* rhombohedral HgBiAs (R3m, #160), on the lattice of HgSbAs: HSE06 calculated band gap 0.0 eV